At the ωB97M-V/SMD//B3LYP-D4 with 12 explicit outer waters level, the acid dissociation [SnCl2(OH)2(H2O)2] ⇌ [SnCl2(OH)3(H2O)]⁻ + H⁺ in water (remark: this method missed its lab check; the method's mean absolute error on like measurements is 1.6 log units) shows an acid ionization constant (pK_a) at 25 °C of 2.2 and a standard reaction free energy ΔG° at 25 °C of 12.5 kJ/mol.

According to PBE0-D3(BJ)/SMD//B3LYP-D4 with no outer waters and a literature proton hydration energy, the aqueous protolytic equilibrium [In(C2H3O2)(H2O)5]²⁺ ⇄ [In(C2H3O2)(OH)(H2O)4]⁺ + H⁺ (ligand, in any protonation state: acetate) (remark: the same calculation in ωB97M-V/SMD missed its lab check; the method's mean absolute error on like measurements is 4.1 log units) has an acid ionization constant (pK_a) at 25 °C of 2.6.

According to DLPNO-CCSD(T)/CBS//B3LYP-D4 plus ωB97M-V/SMD solvation with no outer waters and a literature proton hydration energy, the deprotonation of C5H10NO2⁺ to C5H9NO2 and H⁺ in aqueous solution (ligand, in any protonation state: L-prolinate) (remark: the same calculation in ωB97M-V/SMD missed its lab check; the method's mean absolute error on like measurements is 3.2 log units) has an acid ionization constant (pK_a) at 25 °C of 2.4.

At the DLPNO-CCSD(T)/CBS//B3LYP-D4 plus ωB97M-V/SMD solvation with no outer waters and a literature proton hydration energy level, the aqueous equilibrium [Ga(C5H7O2)(H2O)4]²⁺ ⇌ [Ga(C5H7O2)(OH)(H2O)3]⁺ + H⁺ (ligand, in any protonation state: acetylacetonate) (remark: the same calculation in ωB97M-V/SMD missed its lab check; the method's mean absolute error on like measurements is 4.4 log units) shows an acid ionization constant (pK_a) at 25 °C of -0.5.